Computed values

According to BLYP, MoPtNi2 (Pmm2) has a D(E) averaged from about 0.2 eV below to about 0.2 eV above EF of 1.116 states/eV per atom and an average band velocity magnitude at EF of 2.640 10⁵ m/s. At the HSE06 level, RhPdO2 (R-3m) shows a D(E) averaged from about 0.2 eV below to about 0.2 eV above EF of 0.090 states/eV per atom. According to r²SCAN, LuRu (Pm-3m) has a D(E) averaged from about 0.2 eV below to about 0.2 eV above EF of 0.903 states/eV per atom, an average band velocity magnitude at EF of 5.450 10⁵ m/s, a ħω_p (directional average) of 7.319 eV and a direction-averaged resistivity scaling figure of merit (ρ0λ) of 7.043 10⁻¹⁶ Ω m². According to PBEsol, Cu7Si (Fm-3m) (+0.5% strain applied along the [110] axis) has a D(E) averaged from about 0.2 eV below to about 0.2 eV above EF of 0.278 states/eV per atom, an E_strain of 0.155 meV/atom and a σ (uniaxial, tension positive) of 0.859 GPa.